Q: What does r2SCAN+rVV10 give for the band of the O-H stretch of OH bonded to Hf (the highest in wavenumber of 3 such; one mode per cell) at the reacting site before the step Hf-O-H* + SiH3(NiPr2) → Hf-O-SiH3* + HNiPr2 (earlier: HfCl4 binds at O-H and loses Cl as HCl, then H2O replaces the grafted group's Cl with OH, releasing HCl (three times)) on SiO2(101) (α-cristobalite, 4.9 single silanols/nm²) (1.6 nm² cell)?
A: The bond length averaged over the stretching bonds is 0.954 Å and the Cartesian interatomic force constant along the bond is 53.3 eV/Å².